DFT results

Ti2S2SeTe in P3m1 | rVV10 | bulk elastic modulus 39 GPa
Na5NCl2 in R-3m | PET-MAD-S 1.6 (machine-learned potential) | bulk elastic modulus 25 GPa